formula, space group, case, functional, result
Ir, "Fm3̄m, no. 225", "He interstitial at the 1/2⟨110⟩ edge dislocation, dislocation with b = 1/2⟨110⟩ lying along ⟨112⟩ in the (111) slip plane, defect–image distance 9.4 Å along the line", DFT-PBEsol, distance from He to its nearest atom (at the core) 1.82 Å; Löwdin charge of He (at the core) 0.12 e; distance of its best site from the core's centre 2.9 Å; excess Voronoi volume of its best site in the clean core 5.4 %
Mo, Im-3m, "interstitial He at the 1/2⟨111⟩ edge dislocation, Burgers vector 1/2⟨111⟩, line along ⟨112⟩, glide plane (110), one defect per 7.7 Å of line", DFT-PBEsol, distance from He to its nearest atom (in the bulk) 1.89 Å; Löwdin charge of He (in the bulk) 0.23 e